formula	system	method	a_iso(¹¹B) [MHz]	b(¹¹B) (A∥ = a + 2b) [MHz]	e²qQ/h for ¹¹B [MHz]	Voronoi spin population of the atom [electrons]
hexagonal BN	B_N-B_N complex, at the measured lattice, charge -1, spin 1/2, about Cs symmetry, nucleus: B with 2 N at 1.43 to 1.44 Å and 1 B at 1.60 Å, 1.6 Å from the atom with the most spin, mean of 2 alike	PBEsol on HSE06 geometries	13.9	5.11	3.95	0.071